amorphous InGaZnO$_{4}$ cooled from the melt at 270 K/ps, Ga atom (bonded to 4 O at 1.80 to 1.92 Å), quenched, defect-free, sample ID 3 / r²SCAN (remark: such values missed their lab check; a learned potential made the glass) / ⁷¹Ga QCC (C_Q): 19.7 MHz / EFG asymmetry parameter η: 0.77